Computed values

## CaTiO₃ (perovskite), (001) film clamped to the lattice of SrRuO3, space group Pmn21, pseudocubic axes a ≤ b
DFT-PBEsol results
remark: not checked against measurements
lattice constant a: 3.900 Å
lattice constant b: 3.900 Å
lattice constant c: 3.743 Å
volume per formula unit: 56.94 Å³
mean bond angle at the anions that join octahedra: 153.5 degrees

## methylated amorphous SiO2 (a model of SiOCH), with 2.8 Si-CH3 and 1.4 OH per nm², inhibitor layer of methanesulfonic acid (bound by MeSO3H + OH* → CH3SO3* + H2O), 1.45 nm² cell
optB88-vdW//r2SCAN+rVV10 results
remark: r2SCAN+rVV10 missed its lab check on layers' densities and losses; another form might fill its gaps; one patch of a glass that a learned potential made; the slab may have a lower form
saturation coverage (until sites run out or further molecules gain over 0.5 eV less than the first): 0.7 molecules per nm²

## (111) face of silicon whose topmost atoms each carry a single hydrogen atom, Si atom (in C3H9Si; bonded to 3 C, and to Si of the surface) of the adsorbed product of the step Si-H* + SiMe3(NMe2) → Si-SiMe3* + HNMe2, coverage 0.87 per nm²
r2SCAN ΔSCF on r2SCAN+rVV10 geometries results
remark: its lab check passed, but had no case like this; the product may have lower forms
core-level Si 2p3/2 binding energy (from the vacuum level of the adsorbate-free surface, calibrated to one measured line): 104.56 eV
core-level Si 2p3/2 binding-energy shift (relative to the substrate's own line): 0.57 eV
initial-state part of the Si 2p3/2 shift (relative to the substrate's own line): -0.39 eV
final-state (screening) part of the Si 2p3/2 shift (relative to the substrate's own line): 0.96 eV

## the reaction SiH3N(CH3)2* → SiH2N(CH3)2* + H* on Ru/Si-terminated CsCl-type RuSi(110)
RPBE//rev-vdW-DF2 results
remark: not checked against measurements
reaction energy (each species adsorbed separately): -0.06 eV

## the gas-phase reaction SF6 → SF5 + F
a collision-limit estimate on r2SCAN-D4//PBE0-D3(BJ) results
remark: not checked against measurements
log10 of an upper bound on the high-pressure rate constant in s⁻¹ (200 °C): -25.8
log10 of an upper bound on the high-pressure rate constant in s⁻¹ (300 °C): -17.9
log10 of an upper bound on the high-pressure rate constant in s⁻¹ (400 °C): -12.4

## N₂ adsorbed on hydroxylated monoclinic HfO₂(-111), with 2.3 terminal OH, 2.3 bridging OH and 2.3 H₂O per nm², coverage 0.76 per nm², intact
ωB97M-V//r2SCAN+rVV10 results
remark: not checked against measurements
adsorption energy (negative if bound): -0.27 eV

## clean RuAl(110), surface Al atom (bonded to 6 Ru and 3 Al, and to 2 C and Ru of the adsorbate; 0.1 Å below the adsorbate-free surface's top heavy atom) beside intact adsorbed tricarbonyl(1,3-cyclohexadiene)ruthenium, coverage 1.00 per nm²
RPBE ΔSCF on r2SCAN+rVV10 geometries results
remark: its lab check passed, but had no case like this; its calibration, in a metal, may not carry over
core-level Al 2p3/2 binding energy (from the Fermi level, calibrated to one measured line): 72.45 eV

## Si₂Ti (No. 70), unsupported (001) film with a thickness of 2.98 nm, made, with a the shortest axis and c the longest, 14 atomic layers, 300 K, current along [1-10], by projection on atomic spheres
DFT-r2SCAN results
share of the ballistic conductance carried by surface states (over 75% of their weight within 5 Å of the surface): 10 %